Calculated properties

## amorphous HfO₂ with 6.7 OH/nm², reaction O-[C3H9Si]* + LaCp3 → O-La(C5H5)2* + [C3H9Si]C5H5 (LaCp3 = tris(cyclopentadienyl)lanthanum) at a full inhibitor layer of (dimethylamino)trimethylsilane (bound by SiMe3(NMe2) + H* → SiC3H9* + C2H7N; 2.5 per nm²), 1.19 nm² cell, gas at 10 Pa
transition-state theory on HSE06-D3(BJ)//r²SCAN+rVV10 results
remark: not checked against measurements; one patch of a glass that a learned potential made; with estimated vibrations
log10 k_fwd (k_fwd in s⁻¹, adsorbed reactant) at 250 °C: -19.8

## bare W(110), MoO2Cl2 adsorbed on a full inhibitor layer of ethanol (bound by EtOH → C2H5O* + ½ H2; 6.7 per nm²), less one molecule per cell,, 1.48 nm² cell
transition-state theory on optB88-vdW//r²SCAN+rVV10 results
remark: not checked against measurements; it binds more strongly between the inhibitors; the adsorbed precursor is ionized, so this holds only at about one per cell; the reference layer relaxed to a lower form; with estimated vibrations
Arrhenius desorption activation energy of the intact molecule at 400 °C: 0.71 eV
log10 of the rate constant for non-dissociative desorption in s⁻¹ at 250 °C: 9.5
log10 of the rate constant for non-dissociative desorption in s⁻¹ at 400 °C: 11.1
log10 of the rate constant for non-dissociative desorption in s⁻¹ at 550 °C: 12.0

## pristine (100) surface of TiN, reaction C5H7N2* + H2 → IMe + H* at a full inhibitor layer of 1,3-dimethylimidazol-2-ylidene (bound by IMe → C5H7N2* + ½ H2; 3.4 per nm²), 1.78 nm² cell
r²SCAN+rVV10 results
dTS(H–C) of the bond formed in the reaction: 1.53 Å
H-H distance at the transition state, for a bond that the reaction breaks: 0.92 Å
shorter of the two scissile carbon–titanium bond distances at the transition state: 2.30 Å
carbon–titanium distance in the transition state for the longer of the two such bonds broken in the reaction: 2.40 Å
lower bound on ν_imag of the transition state: 802 cm^-1
zero-point correction to the activation energy measured from the separated reactants: 0.12 eV

## clean Ru(0001), reaction Ru(EtCp)2 → C14H17Ru* + H* (by C-H scission; Ru(EtCp)2 = bis(ethylcyclopentadienyl)ruthenium) at a full inhibitor layer of benzenethiol (bound by PhSH → C6H5S* + ½ H2; 1.9 per nm²), less one molecule per cell,, 1.57 nm² cell
r²SCAN+rVV10 results
remark: an unconfirmed saddle; the inhibitors move aside, over an unknown barrier
length of the reacting C–H bond in the transition-state structure: 1.43 Å
length of the reacting H–Ru bond in the transition-state structure: 1.71 Å
length of the reacting C–Ru bond in the transition-state structure: 2.10 Å

## clean Cu(111), HfCl4 adsorbed on a full inhibitor layer of butylsilane (bound by SiH3(nBu) → SiC4H11* + ½ H2; 6.1 per nm²), 1.48 nm² cell, gas at 10 Pa
transition-state theory on rev-vdW-DF2//r²SCAN+rVV10 results
remark: not checked against measurements; with estimated vibrations
log10 θeq of the intact molecule at 250 °C, neglecting reactions: -10.6

## SiOCH model surface of methylated a-SiO₂ (2.8 Si-CH₃/nm², 1.4 OH/nm²), reaction O-[C3H9Si]* + Ir(MeCp)(chd) → O-Ir(chd)* + [C3H9Si]MeCp (Ir(MeCp)(chd) = (1,3-cyclohexadiene)(methylcyclopentadienyl)iridium) at a full inhibitor layer of (dimethylamino)trimethylsilane (bound by SiMe3(NMe2) + H* → SiC3H9* + C2H7N; 0.7 per nm²), 1.45 nm² cell
r²SCAN+rVV10 results
remark: one patch of a glass that a learned potential made; the slab may have a lower form
q_Bader of the reacting O atom at the transition state: -1.59 e
q_Bader of the reacting Si atom at the transition state: 2.91 e
q_Bader of the reacting Ir atom at the transition state: 0.63 e
q_Bader of the reacting C atom at the transition state: -0.55 e